DFT results

r²SCAN predicts that Sr₂Cu₃GaSn₄ [P4̄m2] has a Sn 5s orbital occupancy per atom of 1.5, a band center ε_5s − EF of occupied Sn states of -7.47 eV, a Sn 5p orbital occupancy per atom of 3.2 and a band center ε_5p − EF of occupied Sn states of -2.79 eV.

r²SCAN gives BaCaAu10 [Pmmm] a Ba 5p orbital occupancy per atom of 6.0, a band center ε_5p − EF of occupied Ba states of -13.91 eV, an Au 5d orbital occupancy per atom of 9.8 and a band center ε_5d − EF of occupied Au states of -4.62 eV.

r²SCAN predicts that LaPdZn₂Al [Imm2] has a Zn 3d orbital occupancy per atom of 9.9, a band center ε_3d − EF of occupied Zn states of -7.35 eV, an Al 3p orbital occupancy per atom of 2.7 and a band center ε_3p − EF of occupied Al states of -2.65 eV.

r²SCAN gives KCaBe₂(BO₃)₂F [P3̄1c] a F 2p orbital occupancy per atom of 5.6 and a barycentre of the filled part of the F 2p band referenced to the valence band edge Ev of -3.82 eV.

r2SCAN+rVV10 gives C₇H₇NS₅ [P2₁/c] a S 3p orbital occupancy per atom of 3.8 and a barycentre of the filled part of the S 3p band referenced to the valence band edge Ev of -3.41 eV.

r²SCAN predicts that CaAl2P2 [P63/mmc] has an Al 3p orbital occupancy per atom of 1.9, a P 3p orbital occupancy per atom of 4.3 and a barycentre of the filled part of the P 3p band referenced to the valence band edge Ev of -3.61 eV.

r²SCAN predicts that ordered TiSb₀.₅P₀.₅ [R3m] has a P 3p orbital occupancy per atom of 3.8 and a band center ε_3p − EF of occupied P states of -4.17 eV.

r²SCAN gives CuPdIrS₄ [Imma] a Cu 3d orbital occupancy per atom of 9.6, a band center ε_3d − EF of occupied Cu states of -2.45 eV, a Pd 4d orbital occupancy per atom of 8.6, a band center ε_4d − EF of occupied Pd states of -4.30 eV, an Ir 5d orbital occupancy per atom of 7.5 and a band center ε_5d − EF of occupied Ir states of -3.09 eV.

r²SCAN gives Cr₂GeS₄ [Fd3̄m] a Cr 3d orbital occupancy per atom of 4.7, a band center ε_3d − EF of occupied Cr states of -3.23 eV, a Ge 4s orbital occupancy per atom of 1.8, a band center ε_4s − EF of occupied Ge states of -8.05 eV, a Ge 4p orbital occupancy per atom of 1.9 and a S 3p orbital occupancy per atom of 4.6.

r²SCAN predicts that Mg3NiSi3 [C2/m] has a Ni 3d orbital occupancy per atom of 9.0, a band center ε_3d − EF of occupied Ni states of -2.54 eV, a Si 3p orbital occupancy per atom of 3.6 and a band center ε_3p − EF of occupied Si states of -3.70 eV.

r2SCAN+rVV10 predicts that LiMgBr3 [C2/m] has a Br 4p orbital occupancy per atom of 5.7 and a barycentre of the filled part of the Br 4p band referenced to the valence band edge Ev of -1.46 eV.

r2SCAN+rVV10 gives CsEuBr₃ (cesium europium tribromide) [Pnma] a Cs 5p orbital occupancy per atom of 6.0, a barycentre of the filled part of the Cs 5p band referenced to the valence band edge Ev of -10.03 eV, a Eu 5d orbital occupancy per atom of 1.2, a Eu 4f orbital occupancy per atom of 7.0, a barycentre of the filled part of the Eu 4f band referenced to the valence band edge Ev of -0.11 eV and a Br 4p orbital occupancy per atom of 5.5.

r2SCAN+rVV10 predicts that Ta2Te3 [P21/m] has a Ta 5d orbital occupancy per atom of 4.1, a band center ε_5d − EF of occupied Ta states of -2.52 eV, a Te 5s orbital occupancy per atom of 1.8, a band center ε_5s − EF of occupied Te states of -11.78 eV, a Te 5p orbital occupancy per atom of 4.2 and a band center ε_5p − EF of occupied Te states of -3.53 eV.

r2SCAN+rVV10 predicts that Cs2Ac2NpSe6 [C2/m] has a Np 5f orbital occupancy per atom of 3.9, a barycentre of the filled part of the Np 5f band referenced to the valence band edge Ev of -0.60 eV, a Se 4p orbital occupancy per atom of 4.7 and a barycentre of the filled part of the Se 4p band referenced to the valence band edge Ev of -1.34 eV.

r²SCAN predicts that BaCa₂(PO₄)₂ [R3̄] has a Ba 5p orbital occupancy per atom of 5.9, a barycentre of the filled part of the Ba 5p band referenced to the valence band edge Ev of -9.58 eV, a P 3p orbital occupancy per atom of 1.0, a barycentre of the filled part of the P 3p band referenced to the valence band edge Ev of -4.67 eV, an O 2p orbital occupancy per atom of 5.2 and a barycentre of the filled part of the O 2p band referenced to the valence band edge Ev of -2.32 eV.

r2SCAN+U gives Ba₂LaTi₂O₇ [I4/mmm] a Ba 5p orbital occupancy per atom of 5.8, a band center ε_5p − EF of occupied Ba states of -14.04 eV, a La 5d orbital occupancy per atom of 1.1, a band center ε_5d − EF of occupied La states of -5.85 eV, a La 4f orbital occupancy per atom of 0.2 and a band center ε_4f − EF of occupied La states of -4.69 eV.